Simulation summary

* tetragonal Hf2SrBaO6 (space group I-42m), +1% biaxial strain in the (110) plane: DFT (PBE) average volume per atom 14.7 Å3/atom
* rhombohedral Sb2Al3As5 (space group R3m): DFT (LDA) average volume per atom 25.5 Å3/atom